Simulation summary

Formula  Space group  System  Method  Result
CaCdCl4  -  freestanding sheet, -3% uniaxial strain in its plane, at right angles to a shortest lattice vector  PET-OMat-S (machine-learned potential)  E_strained − E_unstrained 2.887 meV/atom; uniaxial stress (tension positive) -0.671 N/m
wurtzite boron nitride  -  +1.5% biaxial strain in the (0001) plane  non-SCC DFTB (tight binding)  E_strained − E_unstrained 6.326 meV/atom; average in-plane normal stress (+ tensile, − compressive) 10.16 GPa
tetragonal AlGa2N3  I-4m2, no. 119  +1.5% shear strain between [100] and [001]  CHGNet 0.3.0 (machine-learned potential)  E_strained − E_unstrained 0.712 meV/atom; shear stress 1.364 GPa
orthorhombic Au4GeP4Pb  Amm2, no. 38  +2.25% biaxial strain in the (010) plane, other dimensions held  PET-OMat-S (machine-learned potential)  E_strained − E_unstrained 15.00 meV/atom; average in-plane normal stress (+ tensile, − compressive) 4.742 GPa